Calculated properties

Task: estimate the an independent-particle absorption spectrum with spin-orbit coupling (PBE, with HSE06's shift) result for LiCu₂I₃ in Imm2 (gap: HSE06, wavelength: 589, thickness: 500).
Answer: Abbe number including spin–orbit coupling 17.6